Relaxed structures from a DFT study of these cases:
- the etch step (*Ge)GeF3 + Cl2(g) → *GeCl + GeClF3(g) (Cl2 breaking the last Ge-Ge back bond; once the site has reacted with 2 F2) on Ge(111), with one F on each top Ge atom
- the etch step Cl2(g) → Cl (on a further Ge) + Cl (on a further Ge), with the surface's Ge-Ge and Ge-Ge parted, and Ge-F formed (the first reaction of Cl2 near the Ge-Ge back bond of (*Ge)GeF3; once the site has reacted with 2 F2) on Ge(111), with one F on each top Ge atom

They can include metastable forms and reference structures, such as a clean host or a free molecule. Learned potentials proposed many of the starting structures, and made any amorphous part.

A slab (ClF10Ge53H9), relaxed in r2SCAN+rVV10 with the first 27 atoms held:
73
Lattice="11.9997 0 0 -5.9999 10.3921 0 0 0 25" pbc="T T F"
H 0 0 6
H 4 0 6
H 8 0 6
H -2 3.464 6
H 2 3.464 6
H 6 3.464 6
H -4 6.928 6
H 0 6.928 6
H 4 6.928 6
Ge 0 0 7.541
Ge 4 0 7.541
Ge 8 0 7.541
Ge -2 3.464 7.541
Ge 2 3.464 7.541
Ge 6 3.464 7.541
Ge -4 6.928 7.541
Ge 0 6.928 7.541
Ge 4 6.928 7.541
Ge 0 2.309 8.358
Ge 4 2.309 8.358
Ge 8 2.309 8.358
Ge -2 5.773 8.358
Ge 2 5.773 8.358
Ge 6 5.773 8.358
Ge -4 9.237 8.358
Ge 0 9.237 8.358
Ge 4 9.237 8.358
Ge -0.013 2.319 10.796
Ge 4.023 2.262 10.761
Ge 8.009 2.301 10.8
Ge -2.026 5.78 10.795
Ge 1.994 5.758 10.803
Ge 6.004 5.777 10.79
Ge 0.045 9.177 10.828
Ge 3.983 9.221 10.82
Ge -3.986 9.283 10.763
Ge 4.007 4.562 11.516
Ge 6.041 8.112 11.541
Ge 6.025 1.109 11.597
Ge 10.005 1.145 11.639
Ge 2.005 1.199 11.613
Ge -0.022 4.629 11.614
Ge 7.985 4.611 11.631
Ge -2.029 8.098 11.592
Ge 2.04 8.014 11.776
Ge 4.141 4.489 13.931
Ge 6.038 8.399 13.95
Ge 6.047 1.02 14.034
Ge 2.105 1.465 14.048
Ge -2.323 8.156 14.014
Ge 10.021 1.202 14.095
Ge 7.942 4.619 14.088
Ge -0.085 4.752 14.057
F 4.881 6.104 14.119
F 4.252 8.488 14.148
Ge 1.786 8.064 14.321
Ge 3.946 0.058 14.777
Ge 0.158 0.281 14.804
Ge 6.047 3.289 14.802
Ge -2.024 3.514 14.825
Ge 2.006 3.796 14.844
Ge -0.359 7.042 14.821
Ge 8.065 0.001 14.909
Ge 7.733 6.918 14.865
Cl 2.675 6.815 15.901
F 3.977 0.02 16.511
F 0.172 0.168 16.537
F 5.978 3.337 16.536
F -0.531 6.92 16.545
F 7.994 0.196 16.63
F -1.999 3.503 16.56
F 2.033 3.638 16.567
F 7.842 6.941 16.591

A slab (Cl2F13Ge54H9), relaxed in r2SCAN+rVV10 with the first 27 atoms held:
78
Lattice="11.9997 0 0 -5.9999 10.3921 0 0 0 27.5" pbc="T T F"
H 0 0 6
H 4 0 6
H 8 0 6
H -2 3.464 6
H 2 3.464 6
H 6 3.464 6
H -4 6.928 6
H 0 6.928 6
H 4 6.928 6
Ge 0 0 7.541
Ge 4 0 7.541
Ge 8 0 7.541
Ge -2 3.464 7.541
Ge 2 3.464 7.541
Ge 6 3.464 7.541
Ge -4 6.928 7.541
Ge 0 6.928 7.541
Ge 4 6.928 7.541
Ge 0 2.309 8.358
Ge 4 2.309 8.358
Ge 8 2.309 8.358
Ge -2 5.773 8.358
Ge 2 5.773 8.358
Ge 6 5.773 8.358
Ge -4 9.237 8.358
Ge 0 9.237 8.358
Ge 4 9.237 8.358
Ge -0.019 2.316 10.792
Ge 4.012 2.281 10.761
Ge 8.01 2.303 10.802
Ge -2.025 5.773 10.8
Ge 1.996 5.758 10.811
Ge 6.003 5.776 10.8
Ge 0.049 9.182 10.822
Ge 4.01 9.219 10.818
Ge -3.96 9.265 10.756
Ge 6.073 8.111 11.55
Ge 6.009 1.12 11.568
Ge 10.004 1.141 11.641
Ge 1.998 1.179 11.578
Ge -0.02 4.624 11.617
Ge 4.005 4.572 11.567
Ge 7.979 4.611 11.649
Ge -2.004 8.087 11.603
Ge 2.049 8.03 11.75
F 4.213 8.554 13.823
Ge 5.96 1.099 13.994
Ge 2.036 1.374 14.004
Ge 4.034 4.471 14.006
Ge -2.283 8.132 14.032
Ge 6.021 8.393 13.971
Ge 9.971 1.191 14.099
Ge 7.917 4.627 14.119
Ge -0.11 4.721 14.061
F 4.487 6.182 14.27
Ge 1.809 8.104 14.27
Ge 3.916 0.049 14.771
Ge 7.948 0.059 14.84
Ge 5.992 3.34 14.827
Ge 9.942 3.5 14.84
Ge -0.29 7.018 14.834
Ge 0.09 0.255 14.853
Ge 1.918 3.65 14.851
Ge 7.744 6.93 14.89
Ge 3.118 7.331 16.201
F 4.758 7.906 16.3
F 3.959 0.045 16.503
F 1.826 3.33 16.547
F 3.204 5.63 16.509
F 0.181 0.232 16.579
F 7.917 0.231 16.567
F 5.96 3.198 16.56
F -2.018 3.502 16.573
F -0.282 6.88 16.568
F -3.998 7.049 16.594
F 2.429 7.942 17.635
Cl 5.946 5.367 18.256
Cl 6.008 7.105 19.229

A slab (Cl2F13Ge54H9), relaxed in r2SCAN+rVV10 with the first 27 atoms held:
78
Lattice="11.9997 0 0 -5.9999 10.3921 0 0 0 27.5" pbc="T T F"
H 0 0 6
H 4 0 6
H 8 0 6
H -2 3.464 6
H 2 3.464 6
H 6 3.464 6
H -4 6.928 6
H 0 6.928 6
H 4 6.928 6
Ge 0 0 7.541
Ge 4 0 7.541
Ge 8 0 7.541
Ge -2 3.464 7.541
Ge 2 3.464 7.541
Ge 6 3.464 7.541
Ge -4 6.928 7.541
Ge 0 6.928 7.541
Ge 4 6.928 7.541
Ge 0 2.309 8.358
Ge 4 2.309 8.358
Ge 8 2.309 8.358
Ge -2 5.773 8.358
Ge 2 5.773 8.358
Ge 6 5.773 8.358
Ge -4 9.237 8.358
Ge 0 9.237 8.358
Ge 4 9.237 8.358
Ge -0.019 2.316 10.791
Ge 4.012 2.282 10.76
Ge 8.01 2.304 10.8
Ge -2.025 5.774 10.8
Ge 1.998 5.758 10.811
Ge 6.003 5.777 10.8
Ge 0.049 9.18 10.821
Ge 4.01 9.219 10.817
Ge -3.96 9.265 10.756
Ge 6.009 1.119 11.56
Ge 10.004 1.142 11.64
Ge 1.998 1.18 11.577
Ge -0.019 4.624 11.616
Ge 4.006 4.571 11.573
Ge 7.98 4.612 11.646
Ge -2.005 8.087 11.605
Ge 6.072 8.112 11.551
Ge 2.05 8.03 11.75
F 4.213 8.553 13.823
Ge 5.96 1.099 13.982
Ge 2.037 1.373 14.001
Ge 4.035 4.469 14.014
Ge -2.282 8.131 14.036
Ge 6.021 8.395 13.972
Ge 9.97 1.193 14.097
Ge 7.918 4.629 14.112
Ge -0.11 4.721 14.059
F 4.481 6.18 14.281
Ge 1.81 8.106 14.269
Ge 3.919 0.052 14.768
Ge 7.945 0.063 14.836
Ge 0.09 0.256 14.849
Ge 5.999 3.336 14.822
Ge 9.94 3.502 14.838
Ge -0.287 7.017 14.833
Ge 1.916 3.648 14.852
Ge 7.742 6.931 14.89
Ge 3.117 7.336 16.202
F 4.76 7.901 16.3
F 3.971 0.055 16.5
F 1.822 3.326 16.547
F 3.19 5.638 16.527
F 0.179 0.236 16.576
F 7.906 0.246 16.561
F 5.989 3.169 16.553
F -2.027 3.51 16.571
F -0.271 6.878 16.566
F -4.017 7.048 16.596
F 2.432 7.968 17.629
Cl 5.958 5.298 18.257
Cl 5.904 7.034 19.237

A slab (Cl2F13Ge54H9), relaxed in r2SCAN+rVV10 with the first 27 atoms held:
78
Lattice="11.9997 0 0 -5.9999 10.3921 0 0 0 27.5" pbc="T T F"
H 0 0 6
H 4 0 6
H 8 0 6
H -2 3.464 6
H 2 3.464 6
H 6 3.464 6
H -4 6.928 6
H 0 6.928 6
H 4 6.928 6
Ge 0 0 7.541
Ge 4 0 7.541
Ge 8 0 7.541
Ge -2 3.464 7.541
Ge 2 3.464 7.541
Ge 6 3.464 7.541
Ge -4 6.928 7.541
Ge 0 6.928 7.541
Ge 4 6.928 7.541
Ge 0 2.309 8.358
Ge 4 2.309 8.358
Ge 8 2.309 8.358
Ge -2 5.773 8.358
Ge 2 5.773 8.358
Ge 6 5.773 8.358
Ge -4 9.237 8.358
Ge 0 9.237 8.358
Ge 4 9.237 8.358
Ge -0.026 2.329 10.769
Ge 4.039 2.261 10.77
Ge 7.978 2.286 10.811
Ge -2.028 5.778 10.794
Ge 1.998 5.756 10.804
Ge 6 5.781 10.793
Ge 4.007 9.215 10.814
Ge -3.962 9.262 10.755
Ge 0.046 9.195 10.852
Ge 1.988 1.191 11.522
Ge 4.006 4.561 11.539
Ge 10.002 1.149 11.591
Ge -0.023 4.63 11.602
Ge 7.978 4.605 11.612
Ge -2.008 8.085 11.622
Ge 6.069 8.114 11.554
Ge 6.005 1.11 11.724
Ge 2.049 8.019 11.757
F 4.226 8.582 13.85
Ge 2.023 1.406 13.92
Ge 9.987 1.214 14.021
Ge 4.041 4.484 13.966
Ge -0.114 4.726 14.041
Ge 6.036 8.417 13.976
Ge 7.916 4.632 14.06
Ge -2.28 8.13 14.061
Ge 5.961 1.09 14.24
F 4.496 6.206 14.176
Ge 1.839 8.084 14.286
Ge 3.814 0.053 14.799
Ge 0.095 0.296 14.819
Ge 9.931 3.507 14.8
Ge 1.925 3.665 14.807
Ge -0.274 7.013 14.837
Ge 8.049 0.032 14.866
Ge 5.995 3.41 14.874
Ge 7.733 6.913 14.88
Ge 3.188 7.282 16.205
F 4.809 7.906 16.307
F 3.32 0.034 16.465
F 0.142 0.331 16.544
F 1.853 3.359 16.507
F 9.942 3.485 16.534
F 3.417 5.581 16.464
F 8.483 0.066 16.553
F 5.993 3.627 16.601
F -0.268 6.788 16.573
F 7.872 6.886 16.602
Cl -0.146 9.385 17.595
F 2.5 7.747 17.694
Cl 5.86 0.983 17.769
